DFT results

At the HISS+SOC level, orthorhombic RhCo₄RuMoTa [Amm2] shows a calculated electronic band gap of 0.00 eV.

According to PBEsol+DMFT, Fe2CoGa [P4/mmm] has a highest long-lived on-site d-electron moment in the paramagnetic (PM) phase of 1.834 Bohr magnetons and a maximum equal-time d-shell moment of 2.337 Bohr magnetons.

At the PET-OMat-S (machine-learned potential) level, tetragonal Ni₃CoHf₂Si₄ [P4̄m2] shows an elastic stiffness constant C44 of 93.53 GPa and a Poisson's ratio (Voigt–Reuss–Hill average) of 0.316.

According to MS-PBEl, orthorhombic PdHfSb [Pnma] has an average DOS within approximately ±0.4 eV of the Fermi level of 0.415 states/eV per atom.

According to HSE, a (010)-oriented surface of monoclinic Ni₃PtCr [C2/m] (slab thickness = 7.2 Å) has a calculated electronic band gap of 0.00 eV.

At the HISS level, V3C2 [Cmcm] shows an average DOS within approximately ±0.4 eV of the Fermi level of 0.302 states/eV per atom.

According to SG4, a (101)-oriented surface of tetragonal Ga₂V₆C [I4/mmm] (slab thickness = 4.4 Å) has a workfunction of 4.10 eV.

At the DFT-LDA level, Ge3SSeTe [Cm] shows an average electron effective mass of 0.16 m_0.

According to DD-PBE0, hexagonal Bi₂Ge₃O₉ [P6₃/m] has a calculated widest band gap in the vicinity of the Fermi level of 5.348 eV and a calculated energy gap between occupied and unoccupied states of 5.348 eV.

According to r2SCAN+rVV10, monoclinic MgGe₂I₆ [C2/m] has a mean atomic volume of 35.3 A^3/atom.

According to DFT-LDA, the point defect Mg_Bi (5-fold site) in tetragonal Bi₂U [P4/nmm] (dopant: Mg, 25%) (remark: not the ground state) has an average DOS within approximately ±0.4 eV of the Fermi level of 2.676 states/eV per atom, a spin polarization ratio near the Fermi energy of 78.53 %, a net spin magnetization integrated over the cell of 5.758 Bohr magnetons and a maximum spin magnetic moment on a single atom of 2.459 Bohr magnetons.

According to HSE06@PBE, BiSeCl [Pnma] has a calculated electronic band gap of 2.34 eV.

At the TASK level, tetragonal Zn₆MgO₇ [I4̄m2] shows a calculated widest band gap in the vicinity of the Fermi level of 2.282 eV and a calculated energy gap between occupied and unoccupied states of 2.282 eV.

At the r²SCAN level, rhombohedral ZrMgO₃ [R3̄] shows a mean atomic volume of 11.6 A^3/atom.

At the SOGGA level, W substituting for Mo in TaMoSi2C4 [P3m1] (1 in 4) shows a substitutional energy of 0.02 eV.

At the GGA-PBEsol level, V substituting for La in LaCuO3 [R-3c] (1 in 8) shows an average DOS within approximately ±0.4 eV of the Fermi level of 0.293 states/eV per atom.